{"formula": "tetragonal AgCu5Pd2", "sg": "I4/mmm", "case": "neutral vacant Ag site (Va(Ag)), vs. pure elements, 32 atoms/cell", "xc": "r²SCAN+D3(BJ)-ATM", "ΔEf [eV]": 1.04}
{"formula": "PdCuSn4", "sg": "Fmmm", "case": "neutral Pd-on-Cu antisite, 24-atom cell, from the pure elements", "xc": "HSE06", "remark": "doubtful: it includes the strain energy of another functional's geometry", "ΔEf [eV]": -1.43}
{"formula": "Ag4Br3I", "sg": "I-42m", "case": "neutral Br vacancy (site 1 of 2), 32-atom cell, from the pure elements", "xc": "BEEF-vdW", "ΔEf [eV]": 2.72}
{"formula": "tetragonal BaGe2IrPt", "sg": "I-4m2", "case": "neutral vacant Ge site (Va(Ge)), vs. pure elements, 25 atoms/cell", "xc": "r²SCAN+SOC", "remark": "doubtful: it includes the strain energy of another functional's geometry", "ΔEf [eV]": 1.68}
{"formula": "tetragonal AlNTi", "sg": "I-4m2", "case": "neutral vacant Ti site (Va(Ti)), vs. pure elements, 30 atoms/cell", "xc": "r²SCAN", "ΔEf [eV]": 1.93}
{"formula": "monoclinic Ba4Bi2O", "sg": "P2_1/m", "case": "neutral vacant Bi site (Va(Bi)) (8-fold site), vs. pure elements, 28 atoms/cell", "xc": "r²SCAN", "ΔEf [eV]": 3.37}
{"formula": "rhombohedral Cl2HLa", "sg": "R3m", "case": "neutral interstitial Cu (Cu(i)), vs. pure elements, 28 atoms/cell", "xc": "PET-OMat-S+D3(BJ) (machine-learned potential)", "ΔEf [eV]": 2.24}
{"formula": "cubic Nb3W5", "sg": "Im-3m", "case": "neutral vacant W site (Va(W)) (next to 6 Nb and 2 W), 32-atom supercell, Nb-rich conditions", "xc": "TM", "remark": "doubtful: it includes the strain energy of another functional's geometry", "ΔEf [eV]": 3.79}
{"formula": "ScHfCo2", "sg": "P4/mmm", "case": "neutral Hf vacancy, 32-atom cell, from the pure elements", "xc": "MACE-MPA-0 (machine-learned potential)", "ΔEf [eV]": 3.18}
{"formula": "Y2Rh3Au", "sg": "R-3m", "case": "neutral Y-on-Rh antisite, 24-atom cell, from the pure elements", "xc": "HSE06", "remark": "doubtful: it includes the strain energy of another functional's geometry", "ΔEf [eV]": 1.14}
{"formula": "InAl2P3", "sg": "P3m1", "case": "neutral Al vacancy (site 1 of 4), 48-atom cell, from the pure elements", "xc": "GGA-PBEsol", "ΔEf [eV]": 4.63}
{"formula": "monoclinic Cu2MoO5", "sg": "C2/m", "case": "neutral vacant O site (Va(O)) (4-fold site), vs. pure elements, 32 atoms/cell", "xc": "r²SCAN+rVV10", "remark": "doubtful: it includes the strain energy of another functional's geometry", "ΔEf [eV]": 2.40}
{"formula": "tetragonal AlAu5Mn", "sg": "P4/mmm", "case": "neutral vacant Mn site (Va(Mn)), vs. pure elements, 28 atoms/cell", "xc": "r²SCAN", "ΔEf [eV]": 1.04}
{"formula": "orthorhombic AgCo2Sc5", "sg": "Fmmm", "case": "neutral vacant Ag site (Va(Ag)), vs. pure elements, 32 atoms/cell", "xc": "r²SCAN", "ΔEf [eV]": 1.31}
{"formula": "PtSe", "sg": "P42/m", "case": "neutral Se-on-Pt antisite (site 1 of 3), 32-atom cell, Se-rich", "xc": "r²SCAN", "ΔEf [eV]": 0.70}
{"formula": "tetragonal CdCs2MgP2", "sg": "P-4m2", "case": "neutral vacant P site (Va(P)), vs. pure elements, 24 atoms/cell", "xc": "GGA-PBEsol", "ΔEf [eV]": 2.61}